Rh(111) with adsorbed HCl and no other surface species or termination layer, adsorbed without dissociation, 1.01/nm² | r²SCAN+rVV10 (remark: at best metastable, as a reacted form is lower in r2SCAN+rVV10) | net QTAIM charge of the adsorbate 0.06 e | ΔΦ_ads -0.46 eV
BF3 on θ-TaN(0001) with a full NH layer in place of the next N layer, adsorbed without dissociation, 1.12/nm² | r²SCAN+rVV10 (remark: an idealized termination; a bond of the surface opens) | net QTAIM charge of the adsorbate -0.11 e | ΔΦ_ads 1.80 eV
Zr(NEtMe)4 adsorbed on TiN(111), with a full layer of O in the places of the next N, and H on one O in three, coverage 0.62 per nm², intact | r²SCAN+rVV10 (remark: an idealized termination; at best metastable, as a reacted form is lower in r2SCAN+rVV10) | net QTAIM charge of the adsorbate 0.05 e | ΔΦ_ads -0.07 eV
Cp adsorbed on Al/Ni-terminated NiAl(110) precovered with 0.6 Ni(Cp) per nm², surface cell area 1.64 nm² | rev-vdW-DF2 | net atoms-in-molecules (AIM) charge of the adsorbate -0.92 e | work-function difference between the surface with and without the adsorbate -0.32 eV | wavenumber of the stiffest harmonic adsorbate mode 3100 1/cm
Mo–(cyclic C(CHCH3)CHCHCHCH) fragment on the Mo(110) surface | rev-vdW-DF2 | net atoms-in-molecules (AIM) charge of the adsorbate -1.40 e | work function shift on adsorption at 1 adsorbate per 1.12 nm² -1.05 eV | wavenumber of the stiffest harmonic adsorbate mode 3017 1/cm
adsorbed B2 on the Ru/Si-terminated (110) surface of CsCl-type RuSi | rev-vdW-DF2 | net atoms-in-molecules (AIM) charge of the adsorbate -1.37 e | work function shift on adsorption at 1 adsorbate per 0.97 nm² -0.01 eV | wavenumber of the stiffest harmonic adsorbate mode 881 1/cm
HfCl4/GaSb(110) adsorption system with a bare substrate, adsorbed without dissociation, 0.63/nm² | r²SCAN+rVV10 | net QTAIM charge of the adsorbate -0.18 e | VL shift upon adsorption 0.26 eV
acetone adsorbed on bare RuAl(110), adsorbed without dissociation, 1.00/nm² | r²SCAN+rVV10 | net QTAIM charge of the adsorbate -0.87 e | ΔΦ_ads -0.68 eV
NMe3 adsorbed on bare W(110), coverage 0.88 per nm², intact | r²SCAN+rVV10 | net QTAIM charge of the adsorbate 0.00 e | ΔΦ_ads -1.10 eV
Me-amd adsorbed on Al/Rh-terminated RhAl(110), Me-amd: N,N'-dimethylacetamidinate | rev-vdW-DF2 | net atoms-in-molecules (AIM) charge of the adsorbate -0.65 e | work function shift on adsorption at 1 adsorbate per 1.01 nm² -1.19 eV | wavenumber of the stiffest harmonic adsorbate mode 3068 1/cm
HBr/α-quartz SiO2(0001), geminal silanol density 9.7 nm⁻², adsorbed without dissociation, 0.70/nm² | r²SCAN+rVV10 | net QTAIM charge of the adsorbate 0.00 e | VL shift upon adsorption 0.07 eV
cyclo[CCCCHCHCH] adsorbate on tetragonal WSi2(112) with Si termination | rev-vdW-DF2 | net atoms-in-molecules (AIM) charge of the adsorbate -1.96 e | work function shift on adsorption at 1 adsorbate per 1.24 nm² -0.32 eV | wavenumber of the stiffest harmonic adsorbate mode 3083 1/cm
CH2OH* on Ru(0001) at an EtCp precoverage of 1.9 nm⁻², surface cell area 1.59 nm² | rev-vdW-DF2 | net atoms-in-molecules (AIM) charge of the adsorbate -0.34 e | work-function difference between the surface with and without the adsorbate -0.12 eV | wavenumber of the stiffest harmonic adsorbate mode 3460 1/cm
SiFN(CH3)2 adsorbed on Ni-terminated δ-Ni2Si(100) (axes b < a < c) | rev-vdW-DF2 | net atoms-in-molecules (AIM) charge of the adsorbate 0.23 e | work function shift on adsorption at 1 adsorbate per 1.05 nm² -0.59 eV | wavenumber of the stiffest harmonic adsorbate mode 3049 1/cm
atomic P adsorbed on Ir(211) | rev-vdW-DF2 | net atoms-in-molecules (AIM) charge of the adsorbate 0.11 e | work function shift on adsorption at 1 adsorbate per 1.09 nm² -0.02 eV | wavenumber of the stiffest harmonic adsorbate mode 290 1/cm
SiH2(NHtBu)2 adsorbed on Ge(100)-(2×1), with one Cl on each dimer atom, coverage 0.39 per nm², intact | r²SCAN+rVV10 | net QTAIM charge of the adsorbate 0.02 e | VL shift upon adsorption -0.02 eV